{"compound": "ReTe2", "system": "neutral tellurium-site vacancy (site 1 of 4) in a sheet, supercell of 36 atoms", "method": "r²SCAN", "remark": "doubtful", "CBM depth below vacuum [eV]": 4.01}
{"compound": "Pb2SeTe", "space_group": "P4/nmm", "system": "(100) surface, 8.9 Å film", "method": "r²SCAN", "CBM depth below vacuum [eV]": 3.64}
{"compound": "Sc2InGa2N5 (001) surface", "space_group": "C2/m", "system": "film 9.9 angstroms in thickness", "method": "HSE", "CBM depth below vacuum [eV]": 4.30}
{"compound": "Y2AuP2O (110) surface", "space_group": "C2/m", "system": "film 7.7 angstroms in thickness", "method": "HSE", "CBM depth below vacuum [eV]": 3.04}
{"compound": "SrO2", "system": "thin (100)-oriented layer, t ≈ 10 Å, outermost O atoms replaced with S", "method": "rMS-RPBEl", "CBM depth below vacuum [eV]": 2.64}
{"compound": "AcOBr", "space_group": "P4/nmm", "system": "(100) surface, 10.7 Å film", "method": "HSE", "CBM depth below vacuum [eV]": 1.39}
{"compound": "AsS2", "space_group": "C2", "system": "two-dimensional crystal, 1 monolayer", "method": "HISS", "CBM depth below vacuum [eV]": 3.04}
{"compound": "LaScAl2O6 (100) surface", "space_group": "Imm2", "system": "film 10.6 angstroms in thickness", "method": "GGA-PBEsol", "remark": "doubtful: the cells may differ in a second way, such as a distortion that only some of them made, so their differences needn't come from the stated change", "CBM depth below vacuum [eV]": 2.12}
{"compound": "CaCl2 (101) surface", "space_group": "P4_2/mnm", "system": "film 3.5 angstroms in thickness", "method": "r2SCAN+D3(BJ)", "CBM depth below vacuum [eV]": 1.83}
{"compound": "Ba2BiNbO6", "space_group": "C2/m", "system": "(010) surface, 9.0 Å film", "method": "LDA", "CBM depth below vacuum [eV]": 3.47}
{"compound": "SrPtH4 (001) surface", "space_group": "Immm", "system": "film 10.5 angstroms in thickness", "method": "WC", "CBM depth below vacuum [eV]": 4.17}
{"compound": "RbMgSb", "space_group": "P4/nmm", "system": "(100) surface, 7.3 Å film", "method": "GGA-PBEsol", "CBM depth below vacuum [eV]": 2.91}
{"compound": "HfZrTi2Se8", "space_group": "C2/m", "system": "two-dimensional crystal, 2-layer slab", "method": "r2SCAN+rVV10", "CBM depth below vacuum [eV]": 5.49}
{"compound": "ordered Mg0.5Zn0.5Te (010) surface", "space_group": "Pna2_1", "system": "film 17.7 angstroms in thickness", "method": "r2SCAN+D3(BJ)-ATM", "CBM depth below vacuum [eV]": 3.01}
{"compound": "MgSc2SnO6 (10-10) surface", "space_group": "P-3m1", "system": "film 5.8 angstroms in thickness", "method": "r²SCAN", "CBM depth below vacuum [eV]": 3.76}
{"compound": "Hf2PtS3Se3", "space_group": "Cm", "system": "two-dimensional crystal, 1 monolayer", "method": "rVV10", "CBM depth below vacuum [eV]": 4.89}
{"compound": "NaGaO2", "system": "thin (010)-oriented layer, with a thickness of about 7 Å", "method": "GGA-PBEsol", "CBM depth below vacuum [eV]": 3.39}
{"compound": "VO2 (010) surface", "space_group": "P-1", "system": "film 5.0 angstroms in thickness", "method": "r²SCAN", "CBM depth below vacuum [eV]": 5.06}
{"compound": "Cd2Hg3S3Se2 (010) surface", "space_group": "Imm2", "system": "film 8.5 angstroms in thickness", "method": "r²SCAN", "CBM depth below vacuum [eV]": 4.63}
{"compound": "KTaN2 (110) surface", "space_group": "I-42d", "system": "film 6.1 angstroms in thickness", "method": "HSE", "CBM depth below vacuum [eV]": 2.29}
{"compound": "RhNbO4 (001) surface", "space_group": "P2/c", "system": "film 7.7 angstroms in thickness", "method": "HISS", "CBM depth below vacuum [eV]": 4.93}
{"compound": "Mo4AlS8 (001) surface", "space_group": "I-4m2", "system": "film 4.8 angstroms in thickness", "method": "HSE", "CBM depth below vacuum [eV]": 4.53}
{"compound": "ordered Zr0.5Ti0.5I2", "system": "tantalum atom occupying a zirconium lattice site in a sheet, substitution level 1/6", "method": "r²SCAN", "CBM depth below vacuum [eV]": 3.63}
{"compound": "SiP", "space_group": "R-3m", "system": "two-dimensional crystal, 1 monolayer", "method": "HISS", "CBM depth below vacuum [eV]": 3.89}
{"compound": "NiRe2O8", "space_group": "P-3m1", "system": "two-dimensional crystal, 1 monolayer", "method": "rVV10", "CBM depth below vacuum [eV]": 6.09}
{"compound": "H3OBr", "space_group": "R3m", "system": "two-dimensional crystal, 1 monolayer", "method": "LDA", "remark": "doubtful", "CBM depth below vacuum [eV]": 2.72}
{"compound": "Na2PtSe2 (100) surface", "space_group": "Cmc2_1", "system": "film 7.4 angstroms in thickness", "method": "HISS", "CBM depth below vacuum [eV]": 3.20}
{"compound": "CaZnPH (11-20) surface", "space_group": "R-3m", "system": "film 4.0 angstroms in thickness", "method": "LDA", "CBM depth below vacuum [eV]": 2.45}
{"compound": "InNbO3", "space_group": "R-3", "system": "two-dimensional crystal, 2-layer slab", "method": "HSE12", "CBM depth below vacuum [eV]": 3.02}
{"compound": "ZnSiO3 (100) surface", "space_group": "Pnma", "system": "film 9.8 angstroms in thickness", "method": "PBEsol+D3(BJ)", "CBM depth below vacuum [eV]": 3.73}
{"compound": "CsCuSe (100) surface", "space_group": "Cmcm", "system": "film 10.9 angstroms in thickness", "method": "GGA-PBEsol", "CBM depth below vacuum [eV]": 1.41}
{"compound": "Na2AgAsS4 (100) surface", "space_group": "I-4", "system": "film 10.5 angstroms in thickness", "method": "HSE", "CBM depth below vacuum [eV]": 3.61}